crystal & space group & case & functional & remark & result \\
\hline
bare W(110) slab & - & C atom (in C8H8O2Ru; bonded to 2 H and 2 C; one of 2 alike) of reacted tricarbonyl(1,3-cyclohexadiene)ruthenium (split into C8H8O2Ru (on W) and CO (on W)), surface coverage 0.88 nm⁻² & r2SCAN ΔSCF on r2SCAN+rVV10 geometries & not checked against measurements; other products may be lower; a charge-transfer final state, so the main line may lie higher & core-level C 1s binding-energy shift (relative to C bonded to 2 H and 2 C in gaseous Ru(chd)(CO)3, after adding the adsorbate-free surface's work function) -1.18 eV; final-state (screening) part of the C 1s shift (relative to C bonded to 2 H and 2 C in gaseous Ru(chd)(CO)3, after adding the adsorbate-free surface's work function) -1.60 eV \\
amorphous In-Zn oxide (In:Zn = 2:1) & - & In atom (bonded to 5 O; to 6 O without the defect; 2.59 Å from the defect) at an O vacancy holding two H (charge +2; as one H on metal and a hydroxyl; the missing O was bonded to 4 In; nearest metals In at 2.1 Å, In at 2.2 Å, In at 2.7 Å, In at 3.1 Å and In at 3.5 Å) & r²SCAN & such values missed their lab check, which had only other elements; a learned potential made the glass; the sign means little, as η is near 1 & nuclear quadrupole interaction constant C_Q(¹¹⁵In) -160 MHz; quadrupolar asymmetry 0.92 \\
tetragonal (P42/nmc) Hf0.5Zr0.5O2 with Ga on 6.25% of the cation sites and compensating vacancies on 1.56% of the O sites & - & clamped to the polar phase's (111) plane at -1% biaxial strain, in its own lowest orientation, one quasi-random Hf15Zr15Ga2O63 cell & LDA & the same calculation in r2SCAN+rVV10 missed its lab check; the tetragonal cell is distorted, and is tetragonal only on average & total energy relative to the ferroelectric orthorhombic (Pca2_1) film -5.8 meV per formula unit \\
decomposition of surface-bound CH3N(C)CH3 to surface-bound CH3N(C)CH2 and hydrogen adatom on Cu(111) & - & - & harmonic transition-state theory on r2SCAN+rVV10//rev-vdW-DF2 & the same calculation in rev-vdW-DF2 missed its lab check on barriers & base-10 logarithm of the forward reaction rate constant in s⁻¹ at 200 °C -3.8; base-10 logarithm of the forward reaction rate constant in s⁻¹ at 300 °C -1.1; base-10 logarithm of the forward reaction rate constant in s⁻¹ at 400 °C 0.8; log10 kb (s⁻¹ per site, unit coverages) at 300 °C 8.0 \\
the reaction Al(N(CH3)2)3Cl* → Al(N(CH3)2)2Cl* + N(CH3)2* on Al/Ni-terminated NiAl(110) & - & - & r2SCAN+rVV10//rev-vdW-DF2 & this method puts whole depositions too far uphill & energy of reaction with all species adsorbed separately -0.57 eV \\
clean c-TaN(100) with a distorted structure & - & surface Ta atom (bonded to 5 N and H, and to C of the adsorbate; 0.7 Å below the adsorbate-free surface's top heavy atom) beside intact adsorbed SiMe3(NHSiMe3), surface coverage 0.65 nm⁻² & PBEsol ΔSCF on r2SCAN+rVV10 geometries & its lab check passed, but had no case like this; the thin slab distorts; the surface is metastable, as it has a lower form; the slab is probably too thin, so it may be 0.4 eV off; at best metastable, as a reacted form is lower & ΔEB(Ta 4f7/2) relative to the substrate line -0.18 eV \\
amorphous InGaZnO4 of low density (4.75 g/cm³) & - & O atom (bonded to 1 In and 2 Ga; 3.18 Å from the defect) at interstitial H (charge -1; as H on metal; nearest metals In at 1.9 Å, Zn at 1.9 Å, In at 2.3 Å, Ga at 3.1 Å and In at 3.3 Å) & HSE06 on r2SCAN geometries & such values missed their lab check; a learned potential made the glass; usually not the lowest form at this charge; includes a lasting rearrangement of the glass & ¹⁷O C_Q 6.28 MHz \\
PCl3 adsorbed on the clean C54 TiSi2(001) surface & - & molecularly adsorbed at 0.64 per nm² & rev-vdW-DF2 & not checked against measurements; the thin slab distorts; the surface is metastable, as it has a lower form; at best metastable, as a reacted form is lower in r2SCAN+rVV10 & adsorption energy (negative if bound) -1.31 eV \\
4H-SiC & P63mc & Br on C's site, 4H polytype, hexagonal (h) C site, charge +3, no free-carrier scattering, 1e20 defects/cm³ & PBEsol (partly with r2SCAN force constants) + T-matrix and Boltzmann transport & the same calculation in r2SCAN missed its lab check on dopants that give free carriers; the defect's scattering is probably a little low; from a small supercell, whose images affect the defect strongly & κ_lat perpendicular to c at 300 K 161 W/(m·K); lattice thermal conductivity along the c axis at 300 K 144 W/(m·K) \\
the (100) surface of antipolar orthorhombic (Pbca) ZrO2 & - & long axis a, with water at a chemical potential of -1.5 eV from a free molecule's energy at 0 K, lowest termination found & r2SCAN+rVV10 & not checked against measurements & water coverage 7.5 H2O per nm² \\
sublimation 1/4 Cu4(C3H9O3P)4(O2CCF3)4(s) → CuC5F3H9O5P(g) (C3H9O3P has SMILES COP(OC)OC) & - & ordered model of a disordered molecular solid, P-1 symmetry, primitive-cell Z = 2 & rev-vdW-DF2 & this method missed its lab check on differences between like compounds; this functional's sublimation energies depend on the pseudopotentials & magnitude of the static lattice energy (vibrations neglected) 144.1 kJ/mol; Δ_subH at 298 K 139.5 kJ/mol \\
amorphous SiO2 surface with 4.1 OH groups per nm² & - & band of the O-H stretch of weakly hydrogen-bonded OH bonded to Si (2 modes per cell) at the reacting site before the step O-H* + O-HfCl3* → (O)2HfCl2* + HCl (earlier: HfCl4 binds at O-H and loses Cl as HCl), cell covering 1.5 square nanometres & r2SCAN+rVV10 & such values missed their lab check in r2SCAN+rVV10; one small patch, and a learned potential made the glass & harmonic freq. (intensity-weighted avg.) 3728 cm⁻¹; harmonic wavenumber ν̃ of the deuterated analogue (D instead of H) 2715 cm⁻¹ \\
O2 on the mixed aluminum/iridium-terminated IrAl (110) surface & - & - & detailed balance with unit sticking on r2SCAN+rVV10//rev-vdW-DF2 & the same calculation in rev-vdW-DF2 missed its lab check on binding energies; some starts fell apart, so it may be short-lived & log10(k_des/s⁻¹) at 200 °C 4.3; log10(k_des/s⁻¹) at 300 °C 6.4; log10(k_des/s⁻¹) at 400 °C 7.8 \\
interstitial B at the metastable form of the coincidence interface of IrAl(110) with O-terminated α-quartz SiO2(0001) & - & area per solute 1.27 nm², supercell with 10:6 surface cells, rotation angle 0°, in-plane strains in SiO2 of 1.4% and -0.6% & r²SCAN & this method missed its lab check; an idealized interface, with no sites tried inside the SiO2; the partner has distorted; the clean interface may be only metastable; the host has moments that may be an artifact; the conductor would break within itself first; the fracture surfaces are metastable; the bare oxygen-rich face may have a lower form & Δ(2γ_int) per solute atom in the Rice-Wang model, solute on the IrAl fracture surface (negative = embrittling) 0.22 eV; W_sep(segregated) − W_sep(clean) per unit area, solute on the IrAl fracture surface 0.03 J/m² \\
Kr + Sn system (two neutral atoms in free space) & - & lowest state found, impact parameter b = 0, vs. Ecm & scalar-relativistic r2SCAN & not checked against measurements & r_min at 1 eV 2.407 Å; r_min at 3 eV 2.143 Å; r_min at 10 eV 1.824 Å; r_min at 30 eV 1.524 Å; r_min at 100 eV 1.195 Å; r_min at 300 eV 0.929 Å \\
atomic Cl on CO-precovered Rh(111) (7.9 CO/nm²) & - & 1.01 nm² of surface per periodic cell & rev-vdW-DF2 & - & net QTAIM charge on the adsorbate -0.31 e; change in surface work function after adsorption -0.39 eV; maximum harmonic vibrational wavenumber of the adsorbate 235 cm⁻¹ \\
TiAl3 & I4/mmm, #139 & Ru impurity, Δμi ≤ 0 and vacancy E_f ≥ 0 as the only bounds on the rich limits, no limits from other compounds & optB86b-vdW on r2SCAN geometries & the same calculation in r2SCAN missed its lab check; this route is in doubt & activation energy for Al-vacancy-mediated diffusion at equilibrium under Ti-rich conditions, referenced to the most stable site 2.55 eV; equilibrium activation energy Q for diffusion via Al vacancies in the Al-rich limit, measured from its lowest-energy site 4.97 eV \\
cyclo[CH2CH2CH2CH2CHCH] adsorbed on Si-terminated hexagonal MoSi2(10-11) & - & - & optB88-vdW//rev-vdW-DF2 & the same calculation in rev-vdW-DF2 missed its lab check & adsorption energy E_ads (negative = bound) -1.39 eV; formation energy w.r.t. CH4(g) + H2(g) 3.82 eV \\
tetragonal HfO2 & - & Ta substituting for Hf & HSE & this charge state isn't settled & dNN(Ta–O) at q = +1 1.94 Å; displacement of Ta from the lattice site in charge state +1 0.00 Å; dNN(Ta–O) at q = 0 2.01 Å; displacement of Ta from the lattice site in charge state 0 0.01 Å; dNN(Ta–O) at q = -1 2.14 Å; displacement of Ta from the lattice site in charge state -1 0.00 Å \\
zinc-blende SiGe & F-43m, #216 & H–B complex (H_i–B_Ge), chemically ordered alloy, most stable configuration at every charge state & HSE & not checked against measurements & P_min (q = 0), lowest principal value of the elastic dipole tensor Pij (P > 0 for expansion) -7.5 eV; median of the three elastic dipole tensor eigenvalues for the defect with charge 0 (positive when the crystal tends to expand) -7.5 eV; largest principal value of the elastic dipole tensor in charge state 0 (positive for lattice expansion) -1.2 eV \\
β-Si3N4(0001) functionalized with NH2 at 6.0/nm² and NH at 6.0/nm² & - & band of the N-H stretch of hydrogen-bonded NH2 bonded to two Si (the higher in wavenumber of 2 such; one mode per cell) at the reacting site after the step N-H* + MoF6 → N-MoF5* + HF, cell covering 1.5 square nanometres & rev-vdW-DF2 & such values missed their lab check in r2SCAN+rVV10; the product may have lower forms & vibrational frequency in the harmonic approximation 2881 cm⁻¹ \\
silicon (100) surface in the 2×1 reconstruction with one hydrogen atom bonded to each dimer atom & - & C atom (in C12H30HfN3; bonded to 3 H and C; one of 6 alike) of the adsorbed product of the step Si-H* + Hf(NEt2)4 → Si-Hf(NEt2)3* + HNEt2, surface coverage 0.85 nm⁻² & r2SCAN on r2SCAN+rVV10 geometries & the product may have lower forms & Bader charge on C in the ground state -0.04 e; Bader atomic charge q(C) in the core-hole final state, hole charge counted -1.11 e; ΔN_Bader of the adsorbate (core-hole state minus ground state, overestimates charge transfer) 0.14; CLS_max − CLS_min for C 1s over like atoms (initial state) 0.19 eV \\
gas-phase reaction Zr(MeCp)2Me(OMe) + NH3 → Zr(MeCp)2Me(NH2) + MeOH & - & - & ωB97M(2)//ωB97M-V & not checked against measurements; the saddle lies below the separated products; the barrier from the reactants' complex may be much higher & single-step enthalpy barrier at 298 K from separated reactants 64.1 kJ/mol \\
amorphous oxide with a metal composition of In:Ga:Zn = 1:3:2 & - & O vacancy (charge +1; the missing O was bonded to 3 Ga; nearest metals Ga at 1.7 Å, Ga at 1.9 Å, Ga at 2.2 Å, Ga at 3.4 Å and Ga at 3.5 Å) & LAK on r2SCAN geometries & not checked against measurements; a learned potential made the glass; this form is never the stable one in HSE06 & rms width of the whole ESR spectrum from In, Ga and H hyperfine coupling 61.1 mT; square root of the second central moment of the full EPR spectrum due to In, Ga and H hyperfine interactions without the nucleus contributing most 13.9 mT; effective fraction of the ~170-atom cell over which the spin is delocalised (participation ratio) 0.045 \\